Simulation summary

With PBEsol, we obtain for ZrIrCu (Cmcm) (at 15 GPa) a frequency of the lowest Γ-point optical mode (negative values denote imaginary frequencies) of 95.69 cm^-1. With Hartree-Fock, we obtain for BaAg₂Se₂ (No. 141) a frequency of the lowest Γ-point optical mode (negative values denote imaginary frequencies) of 25.87 cm^-1. Calculations on La2IrCuC (P4/mmm) with HSE06 yield a frequency of the lowest Γ-point optical mode (negative values denote imaginary frequencies) of 18.60 cm^-1. With r2SCAN, we obtain for InAl2N3 (P3m1) a frequency of the lowest Γ-point optical mode (negative values denote imaginary frequencies) of 112.0 cm^-1, a mean phonon thermal conductivity κ_ph at a temperature of 300 K of 82.39 W m-1 K-1, a κ_L perpendicular to c at room temperature of 101.5 W m-1 K-1, a c-axis κ_lat at room temperature of 44.15 W m-1 K-1 and an orientation-averaged phonon thermal conductivity at room temperature for isotopically pure material of 82.90 W m-1 K-1. Calculations on NbWS₃Te (No. 156) with HSE06+D3(BJ) yield a frequency of the lowest Γ-point optical mode (negative values denote imaginary frequencies) of 35.83 cm^-1. With HSE03, we obtain for MnNi7 (Fm-3m) a frequency of the lowest Γ-point optical mode (negative values denote imaginary frequencies) of 133.1 cm^-1. With r2SCAN, we obtain for Sc₂TiGaC (No. 123) a frequency of the lowest Γ-point optical mode (negative values denote imaginary frequencies) of 125.8 cm^-1. With r2SCAN, we obtain for In₅AlAs₆ (No. 156) (ε_[11̄00] = -1.5%, uniaxial) a frequency of the lowest Γ-point optical mode (negative values denote imaginary frequencies) of 29.13 cm^-1.